First-principles data

[GW (G0W0 from PBE)] zinc-blende aluminum monophosphide: calculated direct band gap = 4.144 eV; vs experiment: smallest direct gap 3.62 eV (zincblende, 300 K, excitonic gap, photoluminescence)
[WC] antiperovskite Co3ZnN: magnetic moment = 0.59 Bohr magnetons per atom
[MACE-MPA-0 (machine-learned potential)] ScIn2BN4 (C2/m): formation energy = 0.09 eV atom⁻¹
[PBEsol] CaCuP (P63/mmc), +3% uniaxial strain along [0001]: cell volume per atom = 18.2 Å³ per atom
[PET-OMAD-S (machine-learned potential)] Zn3Bi2 (Pn-3m): formation energy = 0.29 eV atom⁻¹
[MACE-MPA-0 (machine-learned potential)] Au4GeSiSb4 (Amm2): formation energy = 0.11 eV atom⁻¹
[r2SCAN] TaNb3As2P2 (Pmm2), +1.2% strain applied along the [001] axis: mean density of states in a window of roughly ±0.2 eV centred on EF = 0.152 states/eV per atom, elastic strain energy = 1.304 meV/atom, tension-positive uniaxial stress = 2.254 GPa
[r2SCAN] Sb2O5 (antimonic oxide) (P2_1/c), +0.8% biaxial strain parallel to (100): elastic strain energy = 1.513 meV/atom, mean in-plane stress (negative in compression) = 2.651 GPa